Computed values

With vdW-DF-cx, we obtain for the InCu₃O₂ (110) surface (Cmce) (4.6 Å thick layer) (remark: doubtful: it includes the strain energy of another functional's geometry) a surface energy of 0.7 J/m².

With LDA, we obtain for the Ti₄NO (110) surface (I4₁md) (12.3 Å thick layer) (remark: doubtful: it includes the strain energy of another functional's geometry) a surface energy of 3.3 J/m².

Calculations on the RhSn₄ (100) surface (P4/nbm) (12.6 Å thick layer) with r2SCAN yield a surface energy of 0.9 J/m².

With r²SCAN+SOC, we obtain for the (100) surface of Cu7GaSi2 (I4/mmm) (4.0 Å film) (remark: doubtful: it includes the strain energy of another functional's geometry) a surface energy of 1.1 J/m².

With r²SCAN+rVV10, we obtain for the (100) surface of BaCoO3 (Cmcm) (5.7 Å film) a surface energy of 0.8 J/m².

With PBEsol, we obtain for the CaPtP (001) surface (P2₁3) (9.3 Å thick layer) a surface energy of 1.1 J/m².

Calculations on the Ga₅NAs₄ (100) surface (Imm2) (5.8 Å thick layer) with BEEF-vdW (remark: doubtful: it includes the strain energy of another functional's geometry) yield a surface energy of 0.6 J/m².

Calculations on the (110) surface of Nb5Mo4 (I4/mmm) (13.6 Å film) with SevenNet-l3i5 (machine-learned potential) yield a surface energy of 2.2 J/m².

With SOGGA, we obtain for the (010) surface of RbKN4 (C2/m) (6.7 Å film) (remark: doubtful: it includes the strain energy of another functional's geometry) a surface energy of 0.2 J/m².

With rev-vdW-DF2, we obtain for the NaAlSe₂ (110) surface (I-42d) (4.7 Å thick layer) (remark: doubtful: it includes the strain energy of another functional's geometry) a surface energy of 0.3 J/m².

Calculations on the Nb₂VMo (110) surface (Fm-3m) (6.7 Å thick layer) with r2SCAN yield a surface energy of 2.6 J/m².

With BEEF-vdW, we obtain for the BeZn₂SeTe₂ (11-20) surface (P3m1) (4.1 Å thick layer) (remark: doubtful: it includes the strain energy of another functional's geometry) a surface energy of 0.2 J/m².

Calculations on the MgS₂ (001) surface (Pa-3) (12.1 Å thick layer) with r2SCAN yield a surface energy of 0.5 J/m².

With WC, we obtain for the CaSn₂Te₃ (10-10) surface (P-3m1) (15.4 Å thick layer) (remark: doubtful: it includes the strain energy of another functional's geometry) a surface energy of 0.5 J/m².

Calculations on the (11-20) surface of ScZrP2 (R-3m) (5.5 Å film) with PET-OMAD-S (machine-learned potential) yield a surface energy of 1.8 J/m².

With r2SCAN, we obtain for the Sc₂ZrN₃ (001) surface (Immm) (4.8 Å thick layer) a surface energy of 3.0 J/m².